Formula, Symmetry, Functional, Result
TaMo₇, "Immm, No. 71", DFT-r2SCAN, B_0 265 GPa
MnNiRhGe, I-4m2, DFT-r2SCAN, local magnetic moment on Mn 3.71 μB; local magnetic moment on Ni 0.44 μB; local magnetic moment on Rh 0.25 μB; local magnetic moment on Ge -0.05 μB
Chevrel-phase DyMo₆Se₈, -, DFT-r2SCAN, colour parameter L* 72; CIE a* 1; b* (CIELAB color) 2; CIELAB chroma 2
C₁₈H₁₂Dy₂O₁₄, "P-1, No. 2", r2SCAN+rVV10 shifted to the HSE06 gap, n(589 nm) at 28° from the b axis 1.67; real part of the refractive index at 589 nm with the electric field 24° off the a axis 1.72; refractive index at 589 nm at 42° to the c axis 1.90